Calculated properties

- AlB2-type YbSi2 (11-20)/fcc Ag (110): r2SCAN+rVV10 work per unit area to separate the interface into two free surfaces 1.79 J/m^2, shortest interatomic distance across the interface 2.40 angstrom, Φ(YbSi2) − Φ(Ag) -0.264 eV
- P63mc CdS(10-10) on I41/amd ZrSiO4(100): r2SCAN+rVV10 work per unit area to separate the interface into two free surfaces 0.373 J/m^2, shortest interatomic distance across the interface 2.42 angstrom, interface dipole Δ 0.816 eV
- cubic TiN (100)/C15 HfMo2 (110): r2SCAN+rVV10 work per unit area to separate the interface into two free surfaces 3.14 J/m^2, shortest interatomic distance across the interface 2.11 angstrom, Φ(TiN) − Φ(HfMo2) -1.22 eV
- cubic LuNiSb (100)/cubic PbSe (100), fit 2: r2SCAN+rVV10 work per unit area to separate the interface into two free surfaces 1.74 J/m^2, shortest interatomic distance across the interface 2.48 angstrom, interface dipole Δ -0.0591 eV
- monoclinic Al2O3 (100)/orthorhombic PdSe2 (001): r2SCAN+rVV10 work per unit area to separate the interface into two free surfaces 0.452 J/m^2, shortest interatomic distance across the interface 2.85 angstrom, interface dipole Δ 0.171 eV
- SnSe (100) (Pnma)/tetragonal Zr3GeO8 (101): r2SCAN+rVV10 work per unit area to separate the interface into two free surfaces 0.872 J/m^2, shortest interatomic distance across the interface 2.22 angstrom, interface dipole Δ 0.582 eV
- orthorhombic SrZnO2 (001)/cubic CaS (100): r2SCAN+rVV10 work per unit area to separate the interface into two free surfaces 1.02 J/m^2, shortest interatomic distance across the interface 2.20 angstrom, interface dipole Δ 0.234 eV
- Fm-3m ErAs(100) on Fm-3m ScN(100): r2SCAN+rVV10 (remark: this method failed a lab check: work of separation) work per unit area to separate the interface into two free surfaces 0.749 J/m^2
- Fm-3m HoAs(100) on R-3m CaCN2(01-12): r2SCAN+rVV10 (remark: this method failed a lab check: work of separation) work per unit area to separate the interface into two free surfaces 0.671 J/m^2
- fcc Pb (111)/cubic TiIr3 (111), fit 2: r2SCAN+rVV10 work per unit area to separate the interface into two free surfaces 2.49 J/m^2, shortest interatomic distance across the interface 2.67 angstrom, Φ(Pb) − Φ(TiIr3) -1.45 eV
- orthorhombic Ru5Si3 (100)/wurtz-stannite Cu2MgSiS4 (110): r2SCAN+rVV10 (remark: this method failed a lab check: work of separation) work per unit area to separate the interface into two free surfaces 1.52 J/m^2
- Fd-3m SrPd2(110) on Fm-3m TaN(100): r2SCAN+rVV10 work per unit area to separate the interface into two free surfaces 1.98 J/m^2, shortest interatomic distance across the interface 2.19 angstrom, Φ(SrPd2) − Φ(TaN) 0.724 eV
- tetragonal Ba3SiO5 (110)/rhombohedral ZnSnF6 (01-12): r2SCAN+rVV10 work per unit area to separate the interface into two free surfaces 1.63 J/m^2, shortest interatomic distance across the interface 1.87 angstrom, interface dipole Δ -3.88 eV
- Cu(111) on Al-ended V2AlC(0001) (211 MAX structure): r2SCAN+rVV10 reversible work per unit area to separate the interface into two free surfaces 3.46 J/m^2, work of adhesion (capped at twice the metal surface energy) 3.46 J/m^2, contact angle 30.0 deg, equilibrium interfacial distance d0 2.15 angstrom
- tetragonal Ta2Si (101)/β-W (100): r2SCAN+rVV10 work per unit area to separate the interface into two free surfaces 5.52 J/m^2, shortest interatomic distance across the interface 2.44 angstrom, Φ(Ta2Si) − Φ(W) -1.05 eV
- Fm-3m Ag(110) on Fm-3m Li2S(110), fit 3: r2SCAN+rVV10 (remark: this method failed a lab check: work of separation) work per unit area to separate the interface into two free surfaces 0.956 J/m^2